Calculated properties

r2SCAN predicts that trigonal Ba6NiCu in P-31c has a log moment slope with log volume of 0.47 and a hydrostatic bulk modulus of 11.8 GPa. r2SCAN predicts that L10 CoNi in P4/mmm has a log moment slope with log volume of 0.49 and a hydrostatic bulk modulus of 222 GPa. r²SCAN+U predicts that TiMoF6 in C2/m has a log moment slope with log volume of 0.03 and a hydrostatic bulk modulus of 37.7 GPa. r2SCAN gives monoclinic Fe2Ni2Ir in C2/m a log moment slope with log volume of 0.60 and a hydrostatic bulk modulus of 213 GPa.